DFT results

## RhGe [Pnma], (100) surface, 8.5 Å film
PBE results
remark: doubtful: it includes the strain energy of another functional's geometry
surface formation energy: 1.92 J m⁻²

## PbS2Sn(110) [P4/mmm], 11.8-Å-thick slab
PW91 results
remark: doubtful: it includes the strain energy of another functional's geometry
surface formation energy: 0.07 J m⁻²

## Cd3SSe2(100) [Imm2], 4.3-Å-thick slab
PBE results
surface formation energy: 0.23 J m⁻²

## AsBi(100) [C2/m], 7.2-Å-thick slab
PET-OMAD-S (machine-learned potential) results
surface formation energy: 0.23 J m⁻²

## Sc [Fm-3m], (111) surface, 8.1 Å film
PBEsol results
remark: doubtful: it includes the strain energy of another functional's geometry
surface formation energy: 1.30 J m⁻²

## fcc Au(001), 16.3-Å-thick slab
LDA (VWN) results
remark: doubtful: it includes the strain energy of another functional's geometry
surface formation energy: 1.36 J m⁻²
measured: Au (Fm-3m): mean surface energy = 1.4 J/m² (solid-vapor)

## zinc-blende CdS(110), 12.4-Å-thick slab
PBEsol results
surface formation energy: 0.43 J m⁻²

## CaMnFeAs2 [I-4m2], (100) surface, 5.7 Å film
PBEsol results
surface formation energy: 1.41 J m⁻²

## Heusler LiAg2In [Fm-3m], (110) surface, 4.7 Å film
PBE results
surface formation energy: 0.66 J m⁻²

## baddeleyite O2Ti(010), 4.9-Å-thick slab
RPBE results
remark: doubtful: it includes the strain energy of another functional's geometry
surface formation energy: 1.32 J m⁻²
measured: O2Ti (rutile, P42/mnm): mean surface energy = 2.2 J/m² (anhydrous surface)

## AsBeNa(11-20) [P6_3/mmc], 5.7-Å-thick slab
PET-OMat-S (machine-learned potential) results
surface formation energy: 0.80 J m⁻²

## Ni2GeSi [Pmc21], (010) surface, 16.9 Å film
LDA results
remark: doubtful: it includes the strain energy of another functional's geometry
surface formation energy: 2.40 J m⁻²

## wurtzite BP(10-10), 8.3-Å-thick slab
PBE results
remark: doubtful: it includes the strain energy of another functional's geometry
surface formation energy: 1.48 J m⁻²

## AlB2P3 [Cmc21], (110) surface, 10.3 Å film
PBE results
surface formation energy: 1.10 J m⁻²

## marcasite-type FeP2 [Pnnm], (010) surface, 8.4 Å film
PBE results
remark: doubtful: it includes the strain energy of another functional's geometry
surface formation energy: 1.76 J m⁻²

## Ga2InN3(110) [Cmc2_1], 9.9-Å-thick slab
PW91 results
remark: doubtful: it includes the strain energy of another functional's geometry
surface formation energy: 1.68 J m⁻²

## Al2GaInSeTe3(010) [Immm], 5.8-Å-thick slab
LDA results
remark: doubtful: it includes the strain energy of another functional's geometry
surface formation energy: 0.29 J m⁻²

## In2NP [Pmc21], (110) surface, 13.3 Å film
PBEsol results
surface formation energy: 0.68 J m⁻²

## ordered AlP0.6As0.4(11-20) [R3m], 3.9-Å-thick slab
PBEsol results
surface formation energy: 0.74 J m⁻²

## MoReS2Te2 [Imm2], (110) surface, 15.3 Å film
rev-vdW-DF2 results
remark: doubtful: it includes the strain energy of another functional's geometry
surface formation energy: 0.68 J m⁻²

## CoNiSi4(11-20) [R-3m], 5.6-Å-thick slab
PBE results
remark: doubtful: it includes the strain energy of another functional's geometry
surface formation energy: 1.64 J m⁻²

## wurtzite MgTe(11-20), 6.9-Å-thick slab
PBE results
surface formation energy: 0.31 J m⁻²

## As2Ga2InP(11-20) [P3m1], 4.0-Å-thick slab
PBEsol results
surface formation energy: 0.50 J m⁻²

## Al3AsNP(11-20) [P3m1], 7.3-Å-thick slab
PBE results
remark: doubtful: it includes the strain energy of another functional's geometry
surface formation energy: 0.37 J m⁻²

## Pb2S2SeSn(11-20) [P3m1], 4.3-Å-thick slab
MACE-MPA-0 (machine-learned potential) results
surface formation energy: 0.12 J m⁻²

## LaNaOSe(11-20) [R3m], 16.0-Å-thick slab
PBE+D3 results
remark: doubtful: it includes the strain energy of another functional's geometry
surface formation energy: 0.74 J m⁻²

## I2Sr(100) [Pnma], 6.3-Å-thick slab
PBE+D4 results
surface formation energy: 0.16 J m⁻²

## AlO4Ta(110) [I4_1md], 9.2-Å-thick slab
LDA results
remark: doubtful: it includes the strain energy of another functional's geometry
surface formation energy: 1.49 J m⁻²

## monoclinic HfO2 [P21/c], (010) surface, 5.2 Å film
MACE-MPA-0 (machine-learned potential) results
surface formation energy: 2.36 J m⁻²

## FeB-type SiTi(001) [Pnma], 5.0-Å-thick slab
PBE results
remark: doubtful: it includes the strain energy of another functional's geometry
surface formation energy: 2.37 J m⁻²

## hcp Ir(10-10) [P6_3/mmc], 7.1-Å-thick slab
PBE results
surface formation energy: 2.24 J m⁻²

## Fe [Fm-3m], (001) surface, 3.4 Å film
PBEsol results
remark: doubtful
surface formation energy: 3.68 J m⁻²
measured: Fe (Im-3m): mean surface energy = 2.1 J/m² (generally measured just below the melting point)